Simulation summary

With r2SCAN, we obtain for NaCuTa₂O₆ (space group P4₂/nmc, No. 137) a shear modulus of 100 GPa and a Young's modulus of 255 GPa.